{"formula": "La4GeAsTe2", "sg": "P2/m", "xc": "r²SCAN+rVV10", "nearest-neighbour La–Ge distance [angstrom]": 3.05, "nearest-neighbour La–As distance [angstrom]": 3.07, "nearest-neighbour La–Te distance [angstrom]": 3.27}
{"formula": "HfTi3Zn2", "sg": "P4mm", "xc": "DFT (r2SCAN)", "nearest-neighbour Ti–Zn distance [angstrom]": 2.73, "nearest-neighbour Hf–Zn distance [angstrom]": 2.91}
{"formula": "TiCr2S4", "sg": "Cm, monoclinic", "xc": "DFT (r2SCAN)", "nearest-neighbour Cr–S distance [angstrom]": 2.38, "nearest-neighbour Ti–S distance [angstrom]": 2.39}
{"formula": "IrSb", "sg": "P63/mmc, hexagonal", "xc": "DFT (r2SCAN)", "nearest-neighbour Ir–Sb distance [angstrom]": 2.71}